{"formula": "Pnma GeS(100) on Fm-3m PbS(100), fit 4", "xc": "r²SCAN+rVV10", "interface separation energy [J m⁻²]": 0.515, "shortest distance across the interface [Å]": 3.09, "interface dipole barrier [eV]": 0.267}
{"formula": "Fm-3m CaF₂(110) on C2/c Y₂MoO₆(010), fit 2", "xc": "r²SCAN+rVV10", "interface separation energy [J m⁻²]": 1.04, "shortest distance across the interface [Å]": 2.21, "interface dipole barrier [eV]": -2.12}
{"formula": "I4₁/amd Sn(100) on Pnma Ir₂Si(100)", "xc": "r²SCAN+rVV10", "interface separation energy [J m⁻²]": 3.28, "shortest distance across the interface [Å]": 2.60, "work function difference (Sn minus Ir₂Si) [eV]": -0.564}
{"formula": "Pnma ZrPtGe(100) on I4₁/amd YSi₂(001)", "xc": "r²SCAN+rVV10", "interface separation energy [J m⁻²]": 4.05, "shortest distance across the interface [Å]": 2.30, "work function difference (ZrPtGe minus YSi₂) [eV]": -0.819}